First-principles data

Crystal  Case  Theory  Remark  E<sub>B</sub>(Si 2p3/2) (adsorbate-free surface E<sub>vac</sub> = 0, calibrated to one experimental line) [eV]  Si 2p3/2 binding energy shift relative to the substrate peak [eV]
clean β-Si<sub>3</sub>N<sub>4</sub>(0001) surface  surface Si atom (bonded to 3 N, and to F of the adsorbate; 0.4 Å below the adsorbate-free surface's top heavy atom; one of 2 alike) beside intact adsorbed SiF4, 0.67 nm⁻² coverage  HSE06 ΔSCF on r2SCAN+rVV10 geometries  its lab check passed, but had no case like this; the surface is metastable, as it has a lower form; partly dissociated, with a bond stretched by over 18%; at best metastable, as a reacted form is lower  107.80  0.99